gaseous Ru(dmbd)(CO)2, name: dicarbonyl(2,3-dimethylbutadiene)ruthenium by G0W0@ωB97X-D3(BJ)//ωB97X-D3(BJ) (remark: not checked against measurements) -> binding energy of occupied level 7 counted down from the HOMO, degenerate levels counted once 13.4 eV, binding energy of occupied level 8 counted down from the HOMO, degenerate levels counted once 13.9 eV, binding energy of occupied level 9 counted down from the HOMO, degenerate levels counted once 14.5 eV, binding energy of occupied level 10 counted down from the HOMO, degenerate levels counted once 14.8 eV, binding energy of occupied level 11 counted down from the HOMO, degenerate levels counted once 15.0 eV, binding energy of occupied level 12 counted down from the HOMO, degenerate levels counted once 15.1 eV
the gas-phase dissociative electron attachment e⁻ + SeCl(OSiMe3) → Se(OSiMe3)⁻ + Cl by B2GP-PLYP-D3(BJ)//ωB97X-D3(BJ) (remark: not checked against measurements) -> thermochemical reaction threshold ΔE(0 K) 0.59 eV
a Si dangling bond (backed by two Si and one O) near the interface of Al2O3 on Si(001), 0.6 Å into the Si from interface 2, the lower (001) face of Si against Al2O3, total charge 0, reaction: Si-H + HF → Si-F + H2 by HISS (remark: one path at one site in one model; r2SCAN's zero-point terms may not suit the hybrids; not checked against measurements) -> saddle-point energy measured from the neutral passivated site and a gas-phase HF molecule at infinite separation 0.68 eV
polar orthorhombic (Pca21) HfO2 with Mg on 3.12% of the cation sites and compensating vacancies on 1.56% of the O sites, clamped to the polar phase's (001) plane at +2% biaxial strain, in its own lowest orientation, one quasi-random Hf31MgO63 cell by PBEsol (remark: not checked against measurements) -> relative energy with respect to the ferroelectric Pca2_1 film -14.2 meV per formula unit
unsupported 6-cation-layer ZrO2 (-111) slab cleaved from the monoclinic P21/c phase, unpassivated, 1 Y on Zr sites plus 1 interstitial H per 44 Å² surface cell, dopants in the top cation layer by r²SCAN on r²SCAN+rVV10 geometries (remark: not checked against measurements) -> E_sol relative to bixbyite Y2O3 and H2O (taken up) and monoclinic ZrO2 (given off) -1.506 eV per Y, change in vacuum-level offset upon doping (face nearer the dopants minus far face) -0.84 eV
amorphous In-Zn oxide (In:Zn = 1:3), O atom (bonded to 2 In and 2 Zn; 2.59 Å from the defect) at an O vacancy with one H 3.4 Å away (charge -1; as H on metal; the missing O was bonded to 4 Zn; the metals nearest to the vacant site are In at 1.8 Å, Zn at 1.9 Å, Zn at 1.9 Å, Zn at 2.7 Å and Zn at 3.1 Å) by r²SCAN (remark: such values missed their lab check; a learned potential made the glass; it may ionize in a larger cell; metals trap two of the electrons, and in HSE06 such forms are almost never as stable as charge +1; the sign means little, as η is near 1) -> ¹⁷O quadrupole coupling constant (C_Q) -2.78 MHz, asymmetry η_Q of the quadrupole coupling tensor 0.90
extra H atom placed interstitially in amorphous In-Ga-Sn-Zn oxide with In:Ga:Sn:Zn = 2:1:1:2, simulation cell of 145 atoms, sample ID 3 by HSE06 + transition-state theory with r²SCAN prefactors (remark: a learned potential made the glass; the activation energy is too high, to judge by measurements on In-Ga-Zn oxides) -> log₁₀(D / cm² s⁻¹) at 100 °C for E_F = E_CBM, including trapping at q = -1 -14.8, log₁₀(D / cm² s⁻¹) at 200 °C for E_F = E_CBM, including trapping at q = -1 -12.0, log₁₀(D / cm² s⁻¹) at 300 °C for E_F = E_CBM, including trapping at q = -1 -10.2, log₁₀(D / cm² s⁻¹) at 400 °C for E_F = E_CBM, including trapping at q = -1 -8.9
substitutional Zn on an Si site near the amorphous SiO2/amorphous InGaZnO4 interface, z = 5.7 Å into a-SiO2 (z = 0 at interface 2), bonding neighbors: 4 O by r²SCAN (remark: one site in one model; a metastable level in HSE06; involves a charge at which the stack's own anions bond to each other; the same calculation in HSE06 missed its lab check) -> (0/-1) charge transition level above the VBM of amorphous InGaZnO4 0.85 eV